Simulation summary

The band of the Si-O stretch of OH bonded to Si (the lower in wavenumber of 2 such; one mode per cell) at the reacting site before the step O-Mo(NMe2)3* → O-MoH(NMe2)2* + MeN=CH2 (earlier: Mo(NMe2)4 binds at O-H and loses NMe2 as HNMe2) on (101)-oriented alpha-cristobalite SiO₂ with 4.9 Q3 Si-OH surface sites per nm² (1.6 nm² cell) was studied in PBEsol, where its mean bond length ⟨r⟩ of the stretching bonds equals 1.643 Å.